Computed values

## CoW (space group R-3m)
PBEsol results
E_f: 0.3 eV per atom

## ZrCoBi (space group F-43m), +3% biaxial strain in the (110) plane
LDA results
directional harmonic mean hole mass ⟨1/m_h*⟩⁻¹: 0.375 mₑ